Simulation summary

Q: What does DFT (PBE) give for K₂LiVS₄ (space group Fddd)?
A: The ΔEf is -1.20 eV atom⁻¹.

Task: estimate the DFT (r2SCAN) result for TaRh₆B₃ (space group P6₃mc).
Answer: ΔEf -0.48 eV atom⁻¹

Q: What does DFT (r2SCAN) give for Ni2VGa (space group Fm-3m)?
A: The net spin moment is 0.00 μB per atom.

Task: estimate the r2SCAN+rVV10 result for ordered FrI₀.₆Br₀.₂Cl₀.₂ (space group P4mm).
Answer: volume 44.7 Å3/atom